Calculated properties

formula  symmetry  case  functional  remark  result
CuGaGe3  P3121  -  HSE06  -  density of states within about 0.4 eV of the Fermi energy 0.335 states/eV per atom
infinite-layer CuCaO2  -  S_O center, site fraction 1/16  HSE06  -  density of states within about 0.4 eV of the Fermi energy 0.138 states/eV per atom
Ga4Al3As7  Imm2  neutral Al-on-Ga antisite (site 1 of 4), 28-atom cell  r²SCAN0  -  theoretical maximum bandgap in the neighbourhood of the Fermi energy 2.762 eV; theoretical HOMO-LUMO gap 2.762 eV
NiCu3Co2W2  Fmmm  -  r2SCAN  -  density of states within about 0.4 eV of the Fermi energy 1.125 states/eV per atom; arithmetic mean of the Voigt and Reuss shear moduli 40.46 GPa; Young's modulus E in the Hill approximation 114.9 GPa; VRH Poisson's ratio 0.420; polycrystalline P-wave velocity 4.823 km/s; aggregate shear-wave velocity VS 1.794 km/s
GaIr2Ti  P4/mmm  -  HSE03  -  density of states within about 0.4 eV of the Fermi energy 0.328 states/eV per atom
Ga2YLa  P4/mmm  Sn_Ga center, site fraction 1/16  SOGGA  -  density of states within about 0.4 eV of the Fermi energy 0.519 states/eV per atom
TiAl3  P63/mmc  neutral Al-on-Ti antisite, 48-atom cell, Ti-rich  r2SCAN  -  defect formation enthalpy ΔHf 2.03 eV
Pd5YCaSi2  P4/mmm  -  r²SCAN+SOC  -  density of states within about 0.4 eV of the Fermi energy 0.445 states/eV per atom
Sn3HfSe8  P-1  S_Se center (site 1 of 4), site fraction 1/16  HSE06+D3(BJ)  -  theoretical maximum bandgap in the neighbourhood of the Fermi energy 0.309 eV; theoretical HOMO-LUMO gap 0.309 eV
TiZr2HfS4O4  C2  -  HSE06  -  formation enthalpy -2.32 eV/atom
Zn2Cd3TeSe4  Cm  -  PET-MAD-S 1.6 (machine-learned potential)  -  formation enthalpy -0.74 eV/atom
InCuAu14  Amm2  neutral V_Au center (site 1 of 7), 32 atoms per supercell  PBEsol  -  density of states within about 0.4 eV of the Fermi energy 0.298 states/eV per atom
D024 Pd3Zr  P6_3/mmc  -  r2SCAN  -  density of states within about 0.4 eV of the Fermi energy 0.186 states/eV per atom
CrCdTlCl6  P312  -  HSE12  -  largest local spin magnetic moment μ_spin 2.901 μB
Mn8Be6Si6O24SeS  P23  -  LAK  not the ground state; doubtful: it includes the strain energy of another functional's geometry  ΔE_mix vs. P-43n Be3Mn4Si3O12S and P-43n Be3Mn4Si3O12Se 0.791 meV atom⁻¹
Pd18TlIn26  R3m  -  r²SCAN+SOC  -  density of states within about 0.4 eV of the Fermi energy 0.258 states/eV per atom
Mg2ScVO6  R3  neutral Mg vacancy (site 1 of 2), 40-atom cell  r2SCAN  -  theoretical maximum bandgap in the neighbourhood of the Fermi energy 1.261 eV; theoretical HOMO-LUMO gap 0.955 eV
MgCd3SeTe3  R3m  neutral Cd interstitial, 32-atom cell  DD-r²SCANH  -  theoretical HOMO-LUMO gap 0.581 eV
MgCo2P2  Fmmm  -  r2SCAN  -  density of states within about 0.4 eV of the Fermi energy 0.523 states/eV per atom; arithmetic mean of the Voigt and Reuss shear moduli 82.58 GPa; Young's modulus E in the Hill approximation 212.7 GPa; VRH Poisson's ratio 0.287; polycrystalline P-wave velocity 7.152 km/s; aggregate shear-wave velocity VS 3.906 km/s
Ir2FeTi3 (110) surface  P4/mmm  thickness t = 8.2 Å  PBEsol  -  net magnetic moment μ 0.07 Bohr magnetons per atom
NiCu3Sr2As4  P-4m2  -  HSE06  -  density of states within about 0.4 eV of the Fermi energy 0.318 states/eV per atom
Sr4GaSi3  Pmm2  Al substituting for Ga, 1 in 4  PBEsol  doubtful: the average over energy may be far from the value at the Fermi level itself, and can even change the other way  density of states within about 0.4 eV of the Fermi energy 0.444 states/eV per atom
NiAs-type scandium monotelluride  P6_3/mmc  substitutional vanadium impurity at the scandium site, site fraction 1/24  PBEsol  -  density of states within about 0.4 eV of the Fermi energy 0.785 states/eV per atom; spin polarization near the Fermi level 2.60 %; cell spin magnetic moment 2.439 μB; largest local spin magnetic moment μ_spin 2.412 μB
AlCu2Co  -  (11-20)-cut slab, thickness t ≈ 8 Å  r2SCAN  -  net magnetic moment μ 0.40 Bohr magnetons per atom
Ag3Zn4Al2  C2/m  Pt substituting for Ag (next to 2 Ag, 4 Al and 6 Zn), 1 in 12  HSE06  doubtful  substitution energy E_sub -2.05 eV
Cu5Pt3  R-3m  neutral V_Pt center, 32-atom supercell, Cu-rich conditions  HSE06  doubtful: it includes the strain energy of another functional's geometry  defect formation enthalpy ΔHf 1.50 eV
MgCd7S4Se4  P1  neutral Mg interstitial, 32-atom cell  B3PW91  -  theoretical maximum bandgap in the neighbourhood of the Fermi energy 1.080 eV; theoretical HOMO-LUMO gap 0.959 eV
In3CuNi  P3m1  -  PBEsol+DMFT  -  largest paramagnetic-state d-shell local moment at long times 0.030 μB; largest instantaneous d-shell moment m_inst 0.933 μB
Mo5Ta3  I4mm  Ti_Ta center (next to 8 Mo and 6 Ta), site fraction 1/12  r2SCAN  -  density of states within about 0.4 eV of the Fermi energy 0.552 states/eV per atom
GaNi2V  P6_3/mmc  neutral Vac_Ni center, 32-atom host supercell, chemical potentials taken from the elemental phases  r2SCAN  doubtful: the cells may be in different spin or electronic states, so their differences needn't come from the stated change  defect formation enthalpy ΔHf 1.24 eV
SnNa2Br4  Cmmm  In_Sn center, site fraction 1/4  r²SCAN0  doubtful  theoretical maximum bandgap in the neighbourhood of the Fermi energy 1.754 eV
Ta3WMo2  P4/mmm  -  optB88-vdW  -  density of states within about 0.2 eV of the Fermi energy 0.666 states/eV per atom